DFT results

Ta (Im-3m, #229), indium atoms randomly occupying tantalum lattice sites, 12.0 per 100 lattice sites / GGA-PBEsol / typical distance from In to the nearest In: 3.20 Å / typical distance from In to the nearest Ta: 2.88 Å / typical distance from Ta to the nearest Ta: 2.78 Å